Computed values

the reaction Al(CH3CH(CH2)CH3)2(CH2CHCH2)* → Al(CH3CH(CH2)CH3)(CH2CHCH2)* + CH3CH(CH2)CH3* on Al-terminated Ni2Al3(10-11); rev-vdW-DF2 (remark: the barrier may be too low, as DFT didn't follow the whole path); Al-C separation at the saddle point for the dissociating bond 2.59 angstrom; magnitude of the TS imaginary frequency with the slab atoms held fixed 69 cm^-1; net Bader charge of the adsorbate at the transition state -2.34 e; E_ZPE(TS) − E_ZPE(IS) -0.04 eV
monoclinic ZrO2 in P21/c, Sc on Zr's site next to Sc on Zr's site, charge -1, spin 1/2, about C1 symmetry, nucleus: O with 2 Sc at 2.15 to 2.19 Å and 1 Zr at 2.24 Å, with the most spin; HSE06 hybrid DFT (remark: this charge is never the stable one); smallest-magnitude principal value of the ¹⁷O hyperfine tensor 83.8 MHz; intermediate-magnitude principal value of the ¹⁷O hyperfine tensor 84.5 MHz; ¹⁷O A-tensor eigenvalue of largest magnitude -297 MHz; core correction A1c to the ¹⁷O Fermi-contact hyperfine coupling 108 MHz
Zn diffusion along the Σ11 symmetric tilt grain boundary of fcc Cu with boundary plane (113) and tilt axis [1-10]; GGA-PBEsol (remark: the same calculation in r2SCAN missed its lab check); Em of the substitutional Zn–Cu vacancy pair along [1-10] 0.38 eV; Em of the substitutional Zn–Cu vacancy pair along [33-2] 0.87 eV; migration energy of the Zn interstitial or interstitialcy along [1-10] 0.64 eV; migration energy of the Zn interstitial or interstitialcy along [33-2] 0.65 eV
wurtzite AlN in P63mc, As on Al's site, net spin 1 μB at charge +1 and 0 μB at charge 0; DD-r2SCAN (remark: one charge is never the lowest (negative U)); transition level ε(1+/0) measured from the VBM 3.46 eV; transition level ε(1+/0) measured down from the CBM 3.19 eV
rearranged form of bare monoclinic HfO2(001), then modified (O replaced by 2 F: 11.4 per nm²), recoil ejection of HfF from the surface, kick along the outward normal to the group HfF as a whole with ligands that it shared with its neighbours, which has 3 Hf-O, 3 Hf-F and 1 F-Hf bonds to the surface and whose Hf lies 1.41 Å below the highest atom, 1.06 nm² cell at 0 K, one trajectory after a recoil of 22.13 eV; r2SCAN molecular dynamics (remark: may be off, as the trajectory didn't conserve energy well); change in potential energy ΔU at t = 117.57 fs 11.29 eV; change in potential energy ΔU at t = 142.71 fs 11.67 eV; change in potential energy ΔU at t = 169.12 fs 12.89 eV; change in potential energy ΔU at t = 202.34 fs 12.47 eV; change in potential energy ΔU at t = 242 fs 15.02 eV; change in potential energy ΔU at t = 278.97 fs 14.19 eV
AlSb in F-43m, recoiling Sb atom, bonded to 4 Al, 144-atom cell at 0 K, kicked along [-0.08 -1 -0.75], 33° from pointing at a bonded neighbour, on a line that passes 0.7 Å from the Sb atom 4.3 Å ahead; r2SCAN molecular dynamics (remark: not checked against measurements; from the kinematics of one head-on collision with a free atom); minimum hydrogen ion kinetic energy to reach the recoil threshold for any stable defect 728 eV; minimum helium ion kinetic energy to reach the recoil threshold for any stable defect 192 eV; minimum boron ion kinetic energy to reach the recoil threshold for any stable defect 79.1 eV; minimum fluorine ion kinetic energy to reach the recoil threshold for any stable defect 50.7 eV; minimum argon ion kinetic energy to reach the recoil threshold for any stable defect 31.9 eV; minimum arsenic ion kinetic energy to reach the recoil threshold for any stable defect 25.1 eV
ordered Hf0.5Zr0.5O2 in Pc, #7, vacancy-Si pair (V_O–Si_Hf), O site, CN = 2 Hf + 1 Zr, ⟨d⟩ = 2.11 Å, M = 1 μB (q = +1) and 0 μB (q = 0), metastable geometry for q = +1; r2SCAN + one-dimensional multiphonon theory with HSE06 coupling (remark: it has rearranged away from the named sites; one charge is never the lowest (negative U); other routes probably dominate; depends on where the coupling is taken; such values missed their lab check badly, and real capture can be far faster); direct multiphonon electron capture cross-section at room temperature, charge state +1 6.8e-16 cm²
α-cristobalite SiO2(101) with 4.9 single silanols per nm², band of the rock of CH3 bonded to N (mixed with the N-C stretch of CH3 bonded to N; antisymmetric deformation of CH3 bonded to N; the highest in wavenumber of 3 such; one mode per cell) at the reacting site after the step O-Hf(C5H5)(NMe2)2* → O-HfH(C5H5)(NMe2)* + MeN=CH2 (earlier: HfCp(NMe2)3 binds at O-H and loses NMe2 as HNMe2), 1.6 nm² cell; rev-vdW-DF2 (remark: not checked against measurements; the product may have lower forms); out-of-plane IR intensity per cell 7.4 km/mol
third intermediate in the aqueous cleavage of the Si-O bond of Si(NH2)2(OH)-OSiH3 (a cluster model of silicon oxynitride) by water (helped by NH3), 3 further explicit waters, etchant at 1 mol/L, associative path; at this point: adduct; B3LYP-D4/C-PCM; r(Si–O_leaving) 1.729 angstrom
Os in P63/mmc, free-standing 0.65 nm thick (0001) film, 3 atomic layers, with 7.7 N atoms/nm² adsorbed in an ordered layer on the top face, 300 K, current along [1-100]; RPBE on rescaled r2SCAN geometries (remark: not checked against measurements); width-normalized ballistic conductance at ΔEF = -0.2 eV 9.28 G₀/nm; width-normalized ballistic conductance at ΔEF = -0.1 eV 10.4 G₀/nm; width-normalized ballistic conductance at ΔEF = +0.1 eV 10.4 G₀/nm; width-normalized ballistic conductance at ΔEF = +0.2 eV 9.68 G₀/nm
reaction N2H4* → 2 NH2* on Ru(10-15) precovered with 1.8 PhEt per nm², 1.69 nm² cell, PhEt: ethylbenzene; harmonic transition-state theory on RPBE//rev-vdW-DF2 (remark: any barrier to entering the layer is left out); base-10 logarithm of the reaction probability per incident gas molecule at 300 °C, if not blocked by the layer -2.9
O_i near the Al2O3/4H-SiC(0001) interface, 0.4 Å into the amorphous Al2O3 from interface 2, the C face, (000-1), of 4H-SiC against Al2O3, bonded to 1 C + 2 Si at charge +2, bonded to 1 Al + 1 C at charge -2; HSE06 hybrid DFT (remark: one site in one model; this method missed its lab check); isotropic C-13 HFC of the atom with the most spin, q = +1 3.5 MHz